DFT results

[rev-vdW-DF2] La4Pd2Ag5 (P-1), neutral Ag vacancy (site 3 of 3), 33-atom cell, from the pure elements (remark: doubtful: it includes the strain energy of another functional's geometry): formation energy = 0.5 eV
[PET-OMat-S (machine-learned potential)] HfTiBi (Pnma), neutral Bi vacancy (VBi), vs. pure elements, 24 atoms/cell: formation energy = 1.8 eV
[PET-OMAD-S (machine-learned potential)] Zr2AgAuZn4 (Amm2): volume = 16 Å³ per atom
[r²SCAN+SOC] YGe (C2/c), neutral Ge antisite on the Y site (GeY), supercell size: 32 atoms, chemical potential limit: Ge-rich (remark: doubtful: it includes the strain energy of another functional's geometry): formation energy = 1.2 eV
[DFT (r2SCAN)] Ti3TaNb(110) slab (C2/m), 9.6 Å thick: surface energy = 2.2 J/m²
[DFT (r2SCAN)] YSc2AlO6 (R3), neutral Cu interstitial, 40-atom cell: net spin moment of the cell = 1 μB, largest spin moment on one atom = 0.210 μB
[hybrid DFT (HSE06)] K3CuC4N4 (R3c): calculated widest gap near the Fermi level = 5.659 eV, calculated gap between filled and empty levels = 5.659 eV
[PBEsol+D3(BJ)] Cd3Zn2Se2Te3(100) slab (Imm2), 8.7 Å thick: ionization potential = 5.3 eV